DFT results

monoclinic Rh6SnPb [No. 8] was studied in PET-OMAD-S (machine-learned potential), where its bulk modulus B equals 229 GPa.
Within HSE06, LuInO3 [R3c] (on the lattice of LuBiO3) is found to have a computed bandgap of 2.8 eV.
hexagonal Kr [No. 194] was studied in r²SCAN+D4, where its volume equals 47 Å^3/atom.
Within mTASK, tetragonal Y4Ag3In [No. 123] is found to have an electronic DOS in a window of about ±0.2 eV centered on the Fermi energy of 0.571 states/eV per atom.